First-principles data

## Ga$_2$Au$_3$Y in P$\bar{1}$, No. 2, neutral yttrium antisite on the gold site (next to 3 Au, 5 Ga and 2 Y), 24-atom cell, from the pure elements
GGA-PBEsol results
formation energy: 0.10 eV

## SrPd2Zn in C2/m, neutral Pd vacancy, 36-atom cell, from the pure elements
GGA-PBEsol results
formation energy: 1.91 eV

## NaNiO6I in P312, neutral I interstitial, 27-atom cell, from the pure elements
r²SCAN results
formation energy: 3.08 eV

## Zr5Ru6Al in Immm, neutral Ru-on-Zr antisite (site 3 of 3), 24-atom cell, from the pure elements
PET-OMAD-S (machine-learned potential) results
formation energy: 2.94 eV

## InPdCa$_2$ in P4/mmm, No. 123, neutral interstitial hydrogen atom, 32-atom cell, from the pure elements
vdW-DF3-opt2 results
remark: doubtful: it includes the strain energy of another functional's geometry
formation energy: -0.38 eV

## CuRh$_2$Hf in P4/mmm, No. 123, neutral hafnium antisite on the copper site, 32-atom cell, from the pure elements
LDA results
remark: doubtful: it includes the strain energy of another functional's geometry
formation energy: -1.75 eV

## ordered Cd$_{0.5}$Zn$_{0.5}$S$_{0.75}$Te$_{0.25}$ in Pm, No. 6, neutral missing cadmium atom (next to 4 S), 32-atom cell, from the pure elements
MACE-MPA-0 (machine-learned potential) results
formation energy: 2.27 eV

## Cr$_2$ZnBaO$_8$ in R$\bar{3}$, No. 148, neutral missing oxygen atom (2-fold site), 36-atom cell, from the pure elements
GGA-PBEsol results
formation energy: 3.16 eV

## MoSnSe$_4$ in Cm, No. 8, neutral missing tin atom, 36-atom cell, from the pure elements
r2SCAN+rVV10 results
formation energy: 1.48 eV

## Hf6MnZn5 in Immm, neutral Hf vacancy (next to 6 Hf, 1 Mn and 7 Zn), 24-atom cell, from the pure elements
r²SCAN results
formation energy: 2.24 eV

## MoV$_4$Zr in F$\bar{4}$3m, No. 216, neutral missing molybdenum atom, 24-atom cell, from the pure elements
r²SCAN results
formation energy: 4.87 eV

## Ti$_5$Ge$_3$N in P6$_3$/mcm, No. 193, neutral interstitial oxygen atom, 36-atom cell, from the pure elements
GGA-PBEsol results
formation energy: -1.42 eV

## PtAgF6 in P-31c, neutral Ag vacancy, 48-atom cell, from the pure elements
HSE results
remark: doubtful: it includes the strain energy of another functional's geometry
formation energy: 3.19 eV

## In$_2$HgS$_4$ in I4$_1$/amd, No. 141, neutral interstitial sulfur, 28-atom cell, from the pure elements
r2SCAN+D3(BJ)-ATM results
formation energy: 1.48 eV

## BiTe$_2$ in C2/m, No. 12, neutral missing tellurium atom (site 1 of 4), 36-atom cell, Te-rich
r2SCAN+D3(BJ) results
remark: doubtful
formation energy: 1.34 eV

## Ta3W2N5 in Amm2, neutral Ta vacancy (site 3 of 3), 50-atom cell, from the pure elements
GGA-PBEsol results
formation energy: 1.19 eV

## Ba5Bi3O in Fmmm, neutral Ba vacancy (12-fold site), 36-atom cell, from the pure elements
HSE results
remark: doubtful: it includes the strain energy of another functional's geometry
formation energy: 2.56 eV

## ordered Sn$_{0.25}$Si$_{1.25}$Ge$_{0.5}$C in Pmm2, No. 25, neutral germanium antisite on the tin site, 48-atom cell, from the pure elements
rSCAN results
remark: doubtful: it includes the strain energy of another functional's geometry
formation energy: -0.64 eV

## GaIn$_2$P$_2$As in Cm, No. 8, neutral missing indium atom (site 1 of 4), 36-atom cell, from the pure elements
optB88-vdW results
remark: doubtful: it includes the strain energy of another functional's geometry
formation energy: 3.79 eV

## Zn$_2$Mg$_2$Sr in I4/mmm, No. 139, neutral interstitial nitrogen atom, 25-atom cell, from the pure elements
SevenNet-0 (machine-learned potential) results
formation energy: -0.90 eV

## Al$_3$Ti$_2$Hf$_2$ in Cmmm, No. 65, neutral aluminum antisite on the hafnium site, 28-atom cell, from the pure elements
PET-OMat-S (machine-learned potential) results
formation energy: 0.39 eV

## CdZnSe2 in C2, neutral Zn vacancy (site 1 of 3), 36-atom cell, from the pure elements
PET-OMat-S (machine-learned potential) results
formation energy: 2.95 eV

## TaReSi in P31m, neutral Si vacancy (9-fold site), 27-atom cell, from the pure elements
r2SCAN+SOC results
formation energy: 1.46 eV

## AlMoNb$_2$C$_2$ in P3m1, No. 156, neutral missing aluminum atom (next to 6 Al and 6 Nb), 48-atom cell, from the pure elements
GGA-PBEsol results
remark: doubtful
formation energy: 2.80 eV

## PtSnS$_2$Se$_2$, neutral missing tin atom in a sheet, 36-atom cell, from the pure elements
GGA-PBEsol results
formation energy: 3.04 eV

## Cr$_2$K$_2$O$_7$ in C2/c, No. 15, neutral missing chromium atom, 44-atom cell, from the pure elements
TM results
remark: doubtful: it includes the strain energy of another functional's geometry
formation energy: 13.35 eV

## Pt$_3$Fe in P6$_3$/mmc, No. 194, neutral missing platinum atom, 24-atom cell, Pt-rich
GGA-PBEsol results
formation energy: 1.47 eV

## Ga$_6$P$_3$As$_2$Sb in Pm, No. 6, neutral interstitial fluorine atom, 24-atom cell, from the pure elements
LDA results
remark: doubtful: it includes the strain energy of another functional's geometry
formation energy: -2.36 eV

## Al$_3$BN$_2$P$_2$ in P3m1, No. 156, neutral interstitial hydrogen atom, 32-atom cell, from the pure elements
vdW-DF-cx results
remark: doubtful: it includes the strain energy of another functional's geometry
formation energy: 0.30 eV

## B4N3P in Amm2, neutral P-on-B antisite (next to 2 N), 64-atom cell, from the pure elements
HSE results
remark: doubtful: it includes the strain energy of another functional's geometry
formation energy: 6.37 eV

## SnMn$_2$ZnO$_6$ in R3, No. 146, neutral missing manganese atom (site 1 of 2), 40-atom cell, from the pure elements
HSE results
remark: doubtful: it includes the strain energy of another functional's geometry
formation energy: 5.33 eV

## Pb3Zr2TiO9 in P3m1, neutral Pb vacancy (site 1 of 3), 30-atom cell, from the pure elements
r2SCAN+rVV10 results
remark: doubtful: it includes the strain energy of another functional's geometry
formation energy: 5.70 eV